{"compound": "Zr2S", "space_group": "P63/mmc, #194", "method": "HSE06", "remark": "without LO-TO splitting", "highest-frequency Γ mode without LO–TO splitting [1/cm]": 330}
{"compound": "CdBe5S5Se", "space_group": "P3m1", "method": "PET-OMAD-S (machine-learned potential)", "remark": "without LO-TO splitting", "highest-frequency Γ mode without LO–TO splitting [1/cm]": 642}